DFT results

freestanding ZrO₂ membrane with (101) faces and 8 cation layers, derived from the polar oIII polymorph (Pca2_1), polar c axis, in-plane lattice parameters relaxed, as-cut surface areas, clean surfaces, faces labeled by the as-cut polarization by r2SCAN+rVV10 (remark: not checked against measurements; the film left that phase as it relaxed, and what it became depends on the search) → effective coordination number in cation layer 5 (counted from the polarization's positive face) 6.8